* SnGeSSe (P21/m), sheet, 2 layers: PBE0@PBE ionization energy 5.21 eV
* WTe2, isolated sheet: optB86b-vdW ionization energy 4.87 eV
* Ga2NAs (R3m), (11-20) surface, 5.5 Å film: PBE+D3 ionization energy 4.92 eV
* rhombohedral SnSb2Se2Te2 (No. 160), isolated sheet, 1 layer: r²SCAN+rVV10 (remark: doubtful) ionization energy 5.19 eV
* rhombohedral BiSbSe3 (No. 160), isolated sheet, 3 layers: LDA (remark: doubtful) ionization energy 5.53 eV
* (10-10)-oriented 6H-ZnS surface, 7.7 Å film: LDA ionization energy 5.07 eV; vs measured: ZnS (phase not stated): ionisation energy = 7.5 eV
* (010)-oriented α-HGaO2 surface (No. 62), 6.0 Å film: PBE ionization energy 7.37 eV
* (10-10)-oriented trigonal InGa5N6 surface (No. 157), 14.6 Å film: PW91 ionization energy 6.06 eV
* (001)-oriented cubic SiS2 surface (No. 205), 8.5 Å film: revPBE (remark: doubtful: the cells may differ in a second way, such as a distortion that only some of them made, so their differences needn't come from the stated change) ionization energy 4.94 eV
* (0001)-oriented alpha-Ga2O3 surface, 9.0 Å film: PBE0@PBE ionization energy 8.62 eV
* Hf2ZrS3Se3, neutral sulfur-on-selenium antisite defect (next to 1 Hf and 2 Zr) in a sheet, 27-atom cell: PBE ionization energy 5.86 eV
* (100)-oriented orthorhombic PbGeSSe surface (No. 31), 4.1 Å film: LDA ionization energy 5.09 eV
* (001)-oriented tetragonal γ-LiAlO2 surface, 7.9 Å film: LAK ionization energy 6.66 eV
* (010)-oriented double perovskite MgLa2TiO6 surface, 11.3 Å film: PBE ionization energy 5.68 eV
* (010)-oriented polar orthorhombic HfO2 surface (No. 29), 15.2 Å film: LDA ionization energy 7.40 eV
* HfSnO4 (P21/m), (010) surface, 6.9 Å film: PBE ionization energy 6.96 eV